First-principles data

crystal, symmetry, case, theory, remark, result
Cr2PbGeI2, -, 2D form, DFT (PBE), doubtful, density of states within about 0.2 eV of the Fermi level 0.408 states/eV per atom; spin polarisation near the Fermi level 67.61 %
1T-titanium diselenide, P-3m1, +1.5% biaxial strain parallel to (0001), PBE+D2, -, density of states within about 0.2 eV of the Fermi level 0.301 states/eV per atom; mean Fermi velocity 3.848 10⁵ m/s
Ag2Cu3InSn2, Pm, shear strain of +3% between the [001] and [010] directions, WC, -, density of states within about 0.2 eV of the Fermi level 0.330 states/eV per atom
HfZrW2Mo2, Imm2, external pressure of 6 GPa, TPSS, -, density of states within about 0.2 eV of the Fermi level 0.474 states/eV per atom
Ge, Ia-3, "+3% biaxial strain in the (110) plane, other dimensions held", DFT (PBE), -, "density of states within about 0.2 eV of the Fermi level 0.220 states/eV per atom; energy relative to the unstrained cell 15.90 meV/atom; mean in-plane stress, positive in tension 3.525 GPa"
W2Mo5, C2/m, -1.5% uniaxial strain along [001], r2SCAN meta-GGA, -, density of states within about 0.2 eV of the Fermi level 0.511 states/eV per atom
SrZn2Sb2, P-3m1, external pressure of 6 GPa, DFT (PBE), doubtful, density of states within about 0.2 eV of the Fermi level 0.044 states/eV per atom
TiZrPTe2, -, 2D form, DFT-LDA, -, density of states within about 0.2 eV of the Fermi level 0.455 states/eV per atom
Sn3Si7, I-4m2, under uniaxial strain of -1.5% in the [001] direction, r2SCAN meta-GGA, -, "density of states within about 0.2 eV of the Fermi level 0.124 states/eV per atom; energy relative to the unstrained cell 1.646 meV/atom; uniaxial stress, positive in tension -1.423 GPa"
Ti3MoSi3Ge, Pmm2, +2.4% biaxial strain in the (100) plane, WC, -, density of states within about 0.2 eV of the Fermi level 0.630 states/eV per atom
CuPb2Sn2, Ccc2, -, DFT (PBEsol), -, density of states within about 0.2 eV of the Fermi level 0.516 states/eV per atom
SbNbSe2Te2, P-6m2, -, PBE+D3(BJ), -, density of states within about 0.2 eV of the Fermi level 0.674 states/eV per atom
Sr2ZrRuO6, I4/m, -4.5% biaxial strain parallel to (001), DFT-LDA, "doubtful: the average over energy may be far from the value at the Fermi level itself, and can even change the other way", density of states within about 0.2 eV of the Fermi level 0.397 states/eV per atom
Ti4ZrN5, R-3m, external pressure of 6 GPa, DFT-LDA, -, density of states within about 0.2 eV of the Fermi level 0.385 states/eV per atom
KCuVN2, P-4m2, "-1.5% (001) biaxial strain, out-of-plane dimension fixed", DFT (PBEsol), -, "density of states within about 0.2 eV of the Fermi level 0.421 states/eV per atom; energy relative to the unstrained cell 5.279 meV/atom; mean in-plane stress, positive in tension -3.936 GPa"
TaNb3VN5, Cm, "-3.6% (001) biaxial strain, out-of-plane dimension fixed", r2SCAN meta-GGA, -, "density of states within about 0.2 eV of the Fermi level 0.105 states/eV per atom; energy relative to the unstrained cell 77.60 meV/atom; mean in-plane stress, positive in tension -35.70 GPa"
1T-TaS2, P-3m1, -, DFT-LDA, -, density of states within about 0.2 eV of the Fermi level 0.449 states/eV per atom; mean Fermi velocity 5.787 10⁵ m/s
body-centered cubic aluminum, -, -, DFT (PBEsol), -, density of states within about 0.2 eV of the Fermi level 0.416 states/eV per atom; mean Fermi velocity 16.36 10⁵ m/s
HfTi3Al2C2, P3m1, -, DFT-LDA, -, density of states within about 0.2 eV of the Fermi level 0.354 states/eV per atom
Ba2Hf2N3F3, P4mm, -, DFT (PBE), -, density of states within about 0.2 eV of the Fermi level 0.117 states/eV per atom
P2OSe2, P4/nmm, -, PBE+D3(BJ), doubtful, density of states within about 0.2 eV of the Fermi level 0.072 states/eV per atom
AuGa2, Fm-3m, -, DFT (PBEsol), -, density of states within about 0.2 eV of the Fermi level 0.309 states/eV per atom; mean Fermi velocity 11.25 10⁵ m/s; shear modulus (Hill average) 19.76 GPa; Young's modulus (Hill average) 55.16 GPa; elastic constant C11 104.9 GPa; elastic constant C12 80.10 GPa
HfN, F-43m, -2.4% biaxial strain in the (001) plane, DFT (PBE), -, "density of states within about 0.2 eV of the Fermi level 0.318 states/eV per atom; mean Fermi velocity 7.455 10⁵ m/s; energy relative to the unstrained cell 16.58 meV/atom; mean in-plane stress, positive in tension -7.660 GPa"
Si4GeC3, P-43m, +1% uniaxial strain along [111], DFT (PBEsol), doubtful, density of states within about 0.2 eV of the Fermi level 0.114 states/eV per atom